When Y2SiO4(CO3) in P-1 is calculated with r2SCAN, the depth of the self-trapped hole's level is 1.97 eV and the hole self-trapping energy is 0.83 eV.
We ran r2SCAN+rVV10 on Ba₃(PSe₄)(PO₄) in #2 and found that its depth of the self-trapped hole's level is 0.72 eV and its hole self-trapping energy is 0.039 eV.